{"formula": "Cl₆LiPa", "sg": "#12", "xc": "r2SCAN+rVV10", "elastic stiffness constant C44 [GPa]": 6.3, "elastic stiffness constant C55 [GPa]": 13.6, "elastic stiffness constant C66 [GPa]": 7.3, "elastic stiffness constant C15 [GPa]": 0.2, "elastic stiffness constant C25 [GPa]": -0.6, "elastic stiffness constant C35 [GPa]": 2.2}
{"formula": "Ge₃La₂Pd₄Zn", "sg": "#115", "xc": "r2SCAN", "CIE L*": 76, "color coordinate a*": 0.00, "colour coordinate b*": 9, "C*": 9}